Computed values

- In4N3Br2Cl (Cm): SCAN (remark: doubtful: it includes the strain energy of another functional's geometry) ΔH_mix relative to In4N3Cl3 (Cm) and In4N3Br3 (Cm) -0.764 meV per atom